DFT results

Al4PtPd in P4/mmm, no. 123
functional: DFT (r2SCAN)
modulus of elasticity in shear: 41 GPa
elastic modulus (E): 112 GPa

rhombohedral lead zirconium oxide in R3c, no. 161
functional: DFT (r2SCAN)
modulus of elasticity in shear: 55 GPa
elastic modulus (E): 136 GPa